First-principles data

In2Mo3N6 (P63/mcm), no spin; r²SCAN; crystal density: 7.98 g/cm³; E_coh: 4.91 eV/atom; N(EF): 0.056 per eV per atom
triclinic Ca5MgFe4(CO2)2(CO3)12 (P-1); r²SCAN+U; ΔHf: -1.97 eV/atom
triclinic Bi2S5 (P-1); r²SCAN+rVV10; volume per atom: 24.3 Å³/atom
monoclinic GaMoO2 (P21/m); r²SCAN; crystal density: 6.88 g/cm³; E_compound − E_competing phases: 106 meV/atom; E_coh: 5.15 eV/atom; N(EF): 0.10 per eV per atom
monoclinic WMoO2Cl4 (C2/m); r²SCAN+U+rVV10; maximum local magnetic moment: 1.57 μB; μ_0M_s: 0.00 T; energy gain of the FM state over the most stable alternative spin configuration: -17 meV per magnetic atom
hexagonal Y2Co12P7 (P-6); r²SCAN; volume per atom: 11.9 Å³/atom
GeW2O6 (P21/c); r²SCAN; ΔHf: -1.99 eV/atom
monoclinic Cs2NiMnO4 (P2); r²SCAN+U; shear modulus of elasticity: 21 GPa; modulus of elasticity in tension: 57 GPa
Li5Mn3Fe2N5 (Pmn21); DFT-LDA; bulk elastic modulus: 128 GPa
orthorhombic FeWCl5 (Ama2); r²SCAN+U+rVV10; theoretical minimum direct energy gap: 3.08 eV
rhombohedral P3O6F3 (R3m); r²SCAN+rVV10; crystal density: 2.45 g/cm³; E_compound − E_competing phases: 49 meV/atom; E_coh: 4.86 eV/atom
cubic MgCu2Ag (Fm-3m); r²SCAN; volume per atom: 14.5 Å³/atom
Li2MgFeO4 (Pmn21); r²SCAN+U; volume per atom: 10.8 Å³/atom
triclinic Nb2MoO6 (P-1); r²SCAN; crystal density: 6.38 g/cm³; E_compound − E_competing phases: 119 meV/atom; E_coh: 6.43 eV/atom
orthorhombic AuAl (P212121); r²SCAN; shear modulus of elasticity: 38 GPa; modulus of elasticity in tension: 103 GPa
trigonal AuZn (P31m), (3-1-21) surface; r²SCAN; surface formation energy: 0.97 J/m²
IrAl2 (Fm-3m); r²SCAN; bulk elastic modulus: 153 GPa
tetragonal Ti6Al2N (I4/mmm); r²SCAN; crystal density: 4.34 g/cm³; E_compound − E_competing phases: 45 meV/atom; E_coh: 5.14 eV/atom; N(EF): 0.87 per eV per atom
triclinic Sc2ZrTaN5 (P1), nonmagnetic calculation; r²SCAN; volume per atom: 12.5 Å³/atom
tetragonal TaReC (P4/nmm), (001) surface; r²SCAN; vacuum work function: 3.43 eV
CrTiO4 (P21/c); r²SCAN; maximum local magnetic moment: 1.77 μB; μ_0M_s: 0.39 T; abs((N_↑ − N_↓)/(N_↑ + N_↓)) at EF: 100 %; energy gain of the FM state over the most stable alternative spin configuration: 10 meV per magnetic atom
monoclinic SnNbF6 (C2/m); HSE06+D3; theoretical minimum direct energy gap: 2.64 eV; crystal density: 5.14 g/cm³
cubic Pt3Hg2Se2 (I213); r²SCAN; net magnetization: 0.00 μ_B/atom
triclinic AlVO2(BO3) (P-1); r²SCAN+U (remark: the magnetic order is undecided); maximum local magnetic moment: 0.85 μB; μ_0M_s: 0.17 T; energy gain of the FM state over the most stable alternative spin configuration: 0.0 meV per magnetic atom